DFT results

formula & system & method & remark & bond cleavage energy at 0 K [eV] \\
\hline
gas-phase dissociation GeMe3(NH2) → GeMe3 + NH2 & - & r2SCAN-D4//ωB97X-D3(BJ) & not checked against measurements & 3.55 \\
the gas-phase dissociation GeCl2(NH3) → GeCl2 + NH3 & - & B2GP-PLYP-D3(BJ)//ωB97X-D3(BJ) & not checked against measurements & 0.85 \\
the gas-phase dissociation SiCpH2 → SiCpH + H & - & ωB97M-V//ωB97X-D3(BJ) & not checked against measurements & 2.04 \\
the gas-phase dissociation GaCl2(NEt2) → GaCl2 + NEt2 & - & B2GP-PLYP-D3(BJ)//ωB97X-D3(BJ) & not checked against measurements & 3.24 \\
the gas-phase dissociation C4F10 → C2F5 + C2F5 & parent molecule: decafluorobutane & B2GP-PLYP-D3(BJ)//ωB97X-D3(BJ) & not checked against measurements & 3.59 \\
the gas-phase dissociation SiHClI2 → SiClI2 + H & - & ωB97M-V//ωB97X-D3(BJ) & not checked against measurements & 3.66 \\
homolytic cleavage of the F–H bond in gaseous HF & - & B2GP-PLYP-D3(BJ)//ωB97X-D3(BJ) & not checked against measurements & 5.68 \\
gas-phase dissociation Ge(iPr)Cl3 → GeCl3 + iPr & - & ωB97M-V//ωB97X-D3(BJ) & not checked against measurements & 3.14 \\